Simulation summary

We ran PBEsol on ordered Mg0.5Cd0.5Se0.5Te0.5 (space group R3m, No. 160) (remark: doubtful) and found that its mean electronic dielectric constant ε∞ is 6.685 and its directionally averaged long-wavelength refractive index is 2.586.

When RbLaO2 (space group R-3m) is calculated with LDA, the mean electronic dielectric constant ε∞ is 3.835, the directionally averaged long-wavelength refractive index is 1.958 and the ne − no is -0.159.

We ran PBEsol on IrAuS4 (space group P2/m, No. 10) (remark: doubtful) and found that its mean electronic dielectric constant ε∞ is 16.93 and its directionally averaged long-wavelength refractive index is 4.115.

We ran PBEsol on O3-NaCoO2 (space group R-3m) (-0.5% uniaxial strain along [1-100]) (remark: doubtful) and found that its mean electronic dielectric constant ε∞ is 8.135 and its directionally averaged long-wavelength refractive index is 2.852.

We ran SOGGA on RbAs4N3O6 (space group P6/mmm, No. 191) and found that its mean electronic dielectric constant ε∞ is 3.573, its energy at which optical absorption first reaches 10 per micrometre is 3.834 eV, its R(589 nm) is 13.01 %, its refractive index at 589 nm is 2.129, its absorption index k at 589 nm is 0.000 and its refractive index at 193 nm is 2.025.

When InAlS3 (space group P63/mmc) is calculated with PBEsol (remark: doubtful), the mean electronic dielectric constant ε∞ is 7.651 and the directionally averaged long-wavelength refractive index is 2.766.

When RbBe4As3 (space group P4/mmm) is calculated with PBEsol (remark: doubtful), the mean electronic dielectric constant ε∞ is 9.218 and the directionally averaged long-wavelength refractive index is 3.036.

We ran PBEsol on GaAsO4 (space group P2_1/c, No. 14) (remark: doubtful) and found that its mean electronic dielectric constant ε∞ is 4.776 and its directionally averaged long-wavelength refractive index is 2.186.

When CH3N3O2Se (space group P-1, No. 2) is calculated with r2SCAN, the mean electronic dielectric constant ε∞ is 2.711 and the directionally averaged long-wavelength refractive index is 1.646.

When LiNiO6I (space group P312, No. 149) is calculated with PBEsol (remark: doubtful), the mean electronic dielectric constant ε∞ is 6.409 and the directionally averaged long-wavelength refractive index is 2.532.

When Li4Si2S5O (space group Cm, No. 8) is calculated with PBEsol (remark: doubtful), the mean electronic dielectric constant ε∞ is 4.410 and the directionally averaged long-wavelength refractive index is 2.100.

When Na2BeGeP2 (space group P3m1) is calculated with AK13, the mean electronic dielectric constant ε∞ is 6.288, the energy at which optical absorption first reaches 10 per micrometre is 3.057 eV, the R(589 nm) is 22.08 %, the refractive index at 589 nm is 2.773, the absorption index k at 589 nm is 0.000 and the refractive index at 193 nm is 1.806.